First-principles data

Formula  Space group  Theory  Remark  Directional harmonic mean hole mass ⟨1/mh*⟩⁻¹ [mₑ]
BeMgSn2Sb4  I-42m  HSE06  doubtful: the gap is so narrow that the bands may be inverted  0.111